Simulation summary

NaSr2AcTe2Se2 (P2/m) | DFT (r2SCAN) | formation energy: -2.00 eV/atom
Mg2Zn3S5 (I4/mmm) | hybrid DFT (HSE06) (remark: doubtful: it includes the strain energy of another functional's geometry) | formation energy: -1.02 eV/atom
Ag2ZnSiS2TeSe (Cm) | MACE-MPA-0 (machine-learned potential) | formation energy: -0.35 eV/atom
BeCdSn2P4 (I-4) | PET-OMAD-S (machine-learned potential) | formation energy: -0.14 eV/atom
K2CdGeSe4 (I-4) | DFT (PBEsol) | formation energy: -0.76 eV/atom
CaAlF6 (Fm-3m) | DFT (LDA) | formation energy: -3.40 eV/atom
Cd2Zr2Zn (I4/mmm) | DFT (PBEsol) | formation energy: -0.21 eV/atom
GaAl2B2N5 (Imm2) | DFT (r2SCAN) | formation energy: -1.09 eV/atom
Hf6N2O (P-31m) | rMS-RPBEl | formation energy: -1.32 eV/atom
TaNiCo4 (F-43m) | PET-OMat-S (machine-learned potential) | formation energy: -0.10 eV/atom
Nb2VRh (P4/mmm) | hybrid DFT (HSE06) | formation energy: -0.35 eV/atom
FrRbSe3S (Cm) | SG4 | formation energy: -0.54 eV/atom